Simulation summary

At the CCSD(T)//ωB97X-D3(BJ) level, the gas-phase dissociative ionization e⁻ + AlCl3(NMe3) → AlCl3 + NMe3⁺ + 2 e⁻ (remark: not checked against measurements) shows a minimum energy thermochemically required for the reaction at 0 K of 9.74 eV.
According to HSE06//r2SCAN+rVV10, the removal of one surface atom as Si(g) on initially bare Si0.5Ge0.5(100), with buckled dimers (p(2×2)), after adsorbing 13.1 O per nm² (1.23 nm² cell) (remark: not checked against measurements; a rebuilt layer, which a real surface needn't reach; an upper bound; one random arrangement of the alloy) has an energy of removal at the most favourable site found, using surface ligands where any are needed of 6.58 eV.
At the HSE06 level, C interstitial near the nitrided SiO₂/4H-SiC interface on the polar (0001) and (000-1) faces (5.9 Å into the 4H-SiC from interface 1, the Si face, (0001), of 4H-SiC against nitrided SiO2, bonded to 1 C + 2 Si at charge +2, bonded to 1 C + 3 Si at charge -2) (remark: one site in one model; its rebonding leaves an atom further out short of a bond; this method missed its lab check) shows a -1/-2 trap level above the valence band edge of amorphous SiO₂ of 5.06 eV and a (-1/-2) charge transition level below the CBM of amorphous SiO₂ of 2.41 eV.
At the ωB97M(2) with measured sublimation enthalpies level, the reaction Ir(hfac)(CO)2(g) + O2(g) → Ir(s) + CF3CHO(g) + 3/2 CF2O(g) + 7/2 CO(g) (hfac: hexafluoroacetylacetonate) (remark: the same calculation in ωB97M-V missed its lab check) shows an enthalpy change of the reaction at 298 K of -1.27 eV.
At the r2SCAN level, Si-doped GaSb (F-43m, 6.25% of Ga sites substituted, 1.1×10²¹ cm⁻³) (without spin-orbit coupling, r2SCAN+rVV10 cell size and shape kept as before doping, periodically spaced neutral dopants) (remark: not checked against measurements) shows a CBM-referenced L-valley energy of the dopant-free host of 0.195 eV, a shift of the L-point conduction band valley relative to EC after doping of 0.039 eV, an energy of the Δ valley (0.81 of the way from Γ to X) above the conduction band minimum in the undoped host of 0.559 eV and a change from undoped to doped in the band-edge-referenced energy of the conduction valley 0.81 of the way from the zone centre to X of 0.046 eV.
According to DD-PBE0 on HSE06 geometries, a F atom occupying an O lattice site next to a Sc atom occupying a Hf lattice site (F(O)–Sc(Hf)) in ferroelectric orthorhombic hafnium(IV) oxide (charge +1, spin 1/2, on the O site with 3 Hf at a mean 2.10 Å, about C1 symmetry, nucleus: Sc with 6 O at 2.08 to 2.27 Å and 1 F at 2.15 Å, part of the defect, 2.27 Å from the atom with the most spin) (remark: a lower, rearranged state exists; the electron may be partly the host's own) has a spin-up minus spin-down electron count in the atom's Voronoi cell of -0.007 electrons.
According to r2SCAN+rVV10, the reaction Sn(NMe2)4 → Sn(NMe2)3* + NMe2* (dissociative adsorption) on bare α-quartz SiO2(0001), closed by siloxane bridges (1.44 nm² cell) (remark: another bond may react more easily; may be largely strain) has a zero-point energy correction to the reaction energy from the separated reactants to the product of 0.04 eV.
According to r2SCAN ΔSCF, an O atom (neighbours In at 2.15 Å (which has 5 O), In at 2.23 Å (5 O), In at 2.29 Å (6 O), In at 2.33 Å (5 O)) in amorphous InGaZnO_x (In/Ga/Zn molar ratio 10/1/1) (pristine structure from quench run 6) (remark: not checked against measurements; a learned potential made the glass) has an O 1s chemical shift in binding energy, referenced to the average of all O sites in the defect-free film of 0.13 eV.
According to r2SCAN+rVV10//rev-vdW-DF2, the reaction HfCp2(NH)Cl2* → HfCp2Cl2* + NH* on Hf/N-terminated HfN(100) (remark: this method puts whole depositions too far uphill) has a ΔEr (each adsorbed species calculated separately) of 1.35 eV.
According to rev-vdW-DF2, MoF₆* on B-precovered Mo(321), 16.2 B nm⁻² (supercell area of 1.11 nm²) (remark: the search may have missed a lower arrangement of the layer) has a closest F(ads)–B(surf) contact of 1.47 Å, a closest F(ads)–Mo(surf) contact of 2.18 Å and a maximum Mo–F bond distance in the adsorbate of 2.18 Å.
According to optB88-vdW//rev-vdW-DF2, the surface reaction SiH₃CH₃* → SiH₂CH₃* + H* over MnP-structured RhSi(011), Si-terminated, axes b < a < c, with a preadsorbed F density of 10.1 per nm² (supercell area of 1.58 nm²) (remark: the same calculation in rev-vdW-DF2 missed its lab check on clean surfaces' barriers; the layer has a lower arrangement that the search missed; the surface itself rearranges; counts from the reactant's rearranged layer; may include a further rebuilding of the surface; the barrier may be too low, as DFT didn't follow the whole path; it binds differently on the clean surface) has a transition-state energy relative to that on the clean surface, both referenced to the gas phase of -0.17 eV.
According to harmonic transition-state theory on RPBE//rev-vdW-DF2, the reaction SiHCl3* → SiHCl2* + Cl* on Ru/Si-terminated CsCl-type RuSi(110) precovered with 2.1 tmm per nm² (0.97 nm² cell, tmm: trimethylenemethane) has a log10 of the reverse rate constant in s⁻¹ at 300 °C, per site at unit coverages of -2.8 and a common logarithm of the reaction probability per surface collision from the gas phase at 300 °C, layer blocking not included of -16.3.
According to r2SCAN+rVV10, strontium-doped Hf₀.₅Zr₀.₅O₂ in the polar Pca2_1 phase, Sr on 3.12% of cation sites with compensating V_O on 1.56% of O sites ((001)-oriented film at +2% epitaxial strain, biaxial, one Zr₁₆Hf₁₅SrO₆₃ special quasirandom structure, uniform switching in which polar layers become spacers and vice versa) (remark: this method missed its lab check; the path passes a structure below both polar states; real films switch at far lower fields) has an ideal coercive field from the steepest point of the switching energy profile, forward of 15.5 MV/cm and an Ec (intrinsic, max. path slope, backward) of 10.9 MV/cm.
At the transition-state theory on rev-vdW-DF2//r2SCAN+rVV10 level, the etch step (*Si)(*SiH)Si(OH)2 + H2O(g) → (*Si)Si(OH)3 + *SiH2 (H2O breaking the Si-Si chain bond; once the site has reacted with 1 H2O) on Si(110) surface with each topmost Si atom bonded to one H atom (cell area 1.25 nm²) (remark: r2SCAN+rVV10 missed its lab check on barriers) shows a log10 of the reaction rate per free site in s⁻¹ from the gas phase at 1 Torr and 25 °C of -16.6, a log10 of the reaction rate per free site in s⁻¹ from the gas phase at 1 Torr and 250 °C of -8.7, a log10 of the reaction rate per free site in s⁻¹ from the gas phase at 1 Torr and 600 °C of -4.3, a log10 of the elementary-step rate constant in s⁻¹ from the adsorbed state at T = 25 °C of -13.3, a log10 of the elementary-step rate constant in s⁻¹ from the adsorbed state at T = 250 °C of -2.6 and a log10 of the elementary-step rate constant in s⁻¹ from the adsorbed state at T = 600 °C of 3.2.
At the HSE06 level, interstitial N in InGaZnO4 (space group P2/m) (Ga and Zn ordered in rows, charge 0, spin 1/2, about Cs symmetry, nucleus: O with 1 N at 1.34 Å and 2 In at 2.15 Å, 1.34 Å from the atom with the most spin) shows a ¹⁷O principal hyperfine coupling constant (smallest in magnitude) of 15.9 MHz, a ¹⁷O HFC principal value Aii (second largest in magnitude) of 18.4 MHz, a ¹⁷O HFC principal value Aii (greatest in magnitude) of -86.7 MHz and a core contribution to the ¹⁷O Fermi contact term of 26.8 MHz.
At the r2SCAN ΔSCF level, an Al atom occupying a B lattice site next to a Be atom occupying a B lattice site (Al(B)–Be(B)) in h-boron nitride (at the measured lattice, charge -1, atom: N with 2 B at 1.44 to 1.67 Å, 1 Be at 1.62 Å and 1 Al at 1.77 Å, part of the defect) (remark: such values missed their lab check) shows a N 1s core-level binding energy shift from the defect-free crystal of -1.92 eV, a N 1s BE shift due to initial-state effects, relative to the perfect lattice of -1.87 eV and a final-state contribution to the N 1s core-level shift relative to the perfect crystal of -0.05 eV.